First-principles data

| Formula | Space group | Method | Remark | Magnetization M [μ_B/atom] |
|---|---|---|---|---|
| Ge2BrCl7 | R3m | rev-vdW-DF2 | - | 0.0 |
| Rb2SeCl6 | Fm-3m | r2SCAN+rVV10 | - | 0.0 |
| Ti5Ru7Sb3 | R3m | r2SCAN | the magnetic order is undecided | 0.0 |
| PoO2 | Fm-3m | HSE06 | - | 0.0 |
| CsMgH3 | Pm-3m | r2SCAN | - | 0.0 |
| Ni5Al3 | Cmmm | r2SCAN | - | 0.0 |
| LiRhF4 | P2_1/c | r2SCAN | - | 0.0 |
| Ti2FeOs | Fm-3m | r2SCAN | - | 0.0 |
| AsSI | Pna2_1 | r2SCAN+rVV10 | - | 0.0 |
| PdSbAs | P2_13 | r2SCAN+rVV10 | - | 0.0 |
| Ba3SbI3 | Pm-3m | r2SCAN+rVV10 | - | 0.0 |
| Heusler LiPd2Ga | - | r2SCAN | - | 0.0 |
| Y2TcH6 | Fm-3m | PBEsol | - | 0.0 |
| GaGeSe | R-3m | optB86b-vdW | - | 0.0 |
| TiO2 | P2_1/c | r2SCAN | - | 0.0 |
| Li2RuSi3 | R3m | r2SCAN | - | 0.0 |